Calculated properties

## bixbyite In2O3 [Ia-3, cubic], magnesium incorporated on the indium sublattice, charge 0, spin 1/2, on the In site with 6 O at a mean 2.19 Å, about C2 symmetry, nucleus: In with 6 O at 2.12 to 2.23 Å, 2.23 Å from the atom with the most spin, mean of 2 alike
PBEsol on HSE06 geometries results
remark: a lower, rearranged state exists
quadrupolar coupling constant CQ of ¹¹⁵In: 127 MHz
net unpaired spin inside the atomic Voronoi polyhedron: -0.003 electrons

## InGaZnO4 [P2/m], interstitial F, Ga and Zn ordered in rows, charge +2, spin 3/2, about Cs symmetry, nucleus: In with 6 O at 2.14 to 2.25 Å, 6.61 Å from the atom with the most spin, mean of 2 alike
DD-PBE0 on HSE06 geometries results
remark: the sign means little, as η is near 1
quadrupolar coupling constant CQ of ¹¹⁵In: 145 MHz